* nitrogen substituting for oxygen in amorphous InGaZnO4 generated with a cooling rate of 270 K/ps, at an O site originally bonded to Ga at 1.84 Å, Zn at 1.98 Å, Zn at 2.15 Å, In at 2.20 Å: HISS (remark: a learned potential made the glass; not checked against measurements, and a related check on crystals missed; a single hole may be bound too weakly; one site in one model) transition level below conduction band (+1/0) 1.93 eV, transition level below conduction band (0/-1) 1.38 eV, transition level above valence band (+1/0) 1.49 eV, transition level above valence band (0/-1) 2.04 eV